Simulation summary

HSEsol gives Zn$_{2}$CaO$_{3}$ (space group Immm) a bulk modulus of 146 GPa.